Computed values

compound; symmetry; system; functional; remark; result
Ta₂Sr₃O₈; R-3m, #166; ε_[1-100] = -1%, uniaxial; DFT-r2SCAN; doubtful: the cells may differ in a second way, such as a distortion that only some of them made, so their differences needn't come from the stated change; "hole effective mass mh* harmonically averaged over directions 2.235 m_e; strain-induced change in total energy 0.432 meV/atom; applied uniaxial stress (σ > 0 for tension) -0.791 GPa"
Sn₂MoHfSe₈; C2/m, #12; -0.75% isotropic strain within the (010) plane; rev-vdW-DF2; -; total magnetic moment per atom 0.04 Bohr magnetons per atom
CaRu4Sb12; Im-3; -; PET-OMat-S (machine-learned potential); -; average volume per atom 24.4 A^3/atom
Ga₂In₄PdLa; P4/mmm, #123; -; LAK; -; density of states within about 0.2 eV of the Fermi energy 0.256 states/eV per atom